Computed values

## monoclinic Ta2Mo2C3 (#12)
DFT-r2SCAN results
surface energy of the lowest termination of the easiest face at the C-rich limit: 1.87 J/m²
work function of the lowest termination of the easiest face at the C-rich limit: 3.89 eV

## orthorhombic PbTiO3 (#38)
DFT-r2SCAN results
magnetic moment: 0.00 μB/atom

## orthorhombic VFe2B4 (#71), (001) slab
DFT-r2SCAN results
work function: 4.24 eV

## tetragonal Hf3In4 (#127)
DFT-PBEsol results
bulk modulus: 88 GPa

## Sb2O2(SeO4) (C2/c)
DFT-HSE06 results
magnetic moment: 0.00 μB/atom

## Mg2HgSe3 (Cc), neutral Mg vacancy
r²SCAN+rVV10 results
change of the net moment by a vacancy: 0.00 μB

## monoclinic Ga2Te3 (#9), Cr substituting for Ga (CrGa)
the study of a defect (r²SCAN+rVV10, against HSE06's band edges) results
defect's formation energy in mid-gap, under the growth that favours it: 0.94 eV
defect's formation energy in mid-gap on its cheapest site, under the growth that favours it: 0.94 eV

## AgMg2InSe4 (Pmn21), (100) surface
r²SCAN+rVV10 results
surface energy: 0.53 J/m2

## orthorhombic (NF4)(BF4) (#57), neutral B vacancy (VB), B-rich
r²SCAN+rVV10 results
formation energy: 13.98 eV

## rhombohedral Ca3PdCu (#146)
DFT-r2SCAN results
formation energy: -0.35 eV/atom

## trigonal LiY3Ga2 (#164)
DFT-r2SCAN results
volume: 23.2 Å³/atom

## tetragonal Mo2FeB2 (#127)
DFT-r2SCAN results
largest atomic moment: 2.55 μB
magnetisation: 0.00 T
size of the spin polarisation at Fermi level: 0.00 %
lead of parallel spins over the best other order: -88 meV per magnetic atom

## triclinic Ba12Ru3WO28 (#2)
DFT-r2SCAN results
bulk modulus: 80 GPa

## Ba15YbHf16O48 (Cm)
r²SCAN0 results
magnetic moment: 0.00 μB/atom

## orthorhombic CdBe2Se3 (#43), Ag at an interstitial site (Ag_i)
r²SCAN, against HSE06's band edges results
defect's donor level, below the conduction-band bottom: 0.69 eV
defect's deepest level, from the nearer band edge: 0.69 eV

## tetragonal ScPd7Si2 (#139)
DFT-r2SCAN results
formation energy: -0.77 eV/atom

## Cd5TeSe4 (Imm2), (152) surface
r²SCAN+rVV10 results
surface energy: 0.45 J/m2

## cubic ordered In0.875Al0.125P (#216), B at an interstitial site (B_i)
r²SCAN+rVV10 results
remark: may include the filling of a band
binding energy of one added B atom: -3.84 eV

## cubic CsInF3 (#225)
DFT-r2SCAN results
bulk modulus: 38 GPa

## CuMn2O5 (C2/c), (100) surface
r²SCAN+U+rVV10 results
surface energy: 1.20 J/m2

## La3ScO6 (Ia-3)
DFT-r2SCAN results
magnetic moment: 0.00 μB/atom

## Y3Mg2Pd3 (P63/mcm), (10-10) surface
DFT-r2SCAN results
surface energy: 1.13 J/m2

## trigonal Ba2SnTe3 (#164)
r²SCAN+rVV10 results
formation energy: -1.45 eV/atom

## cubic Fe2CrGe (#225)
DFT-r2SCAN results
magnetic moment: 0.00 μB/atom